formula  symmetry  system  functional  remark  isotropic ²⁹Si hyperfine coupling a [MHz]  axial ²⁹Si hyperfine coupling b (A∥ = a + 2b) [MHz]
silicon-I  -  Zn(Si)–Crᵢ pair, charge +1, spin 3/2, about C3v symmetry, nucleus: Si with 4 Si at 2.35 to 2.37 Å, 6.03 Å from the atom with the most spin, mean of 6 alike  HSE  may be spin-contaminated; the isotropic part lacks core polarization  2.61  0.90
4H-SiC  P63mc  Mo on Si's site, 4H polytype, charge 0, spin 1, on the quasi-cubic site of Si, about C3v symmetry, nucleus: Si with 4 C at 1.86 to 1.89 Å, 3.12 Å from the atom with the most spin, mean of 9 alike  DD-PBE0 on HSE06 geometries  the isotropic part lacks core polarization  -24.5  -1.51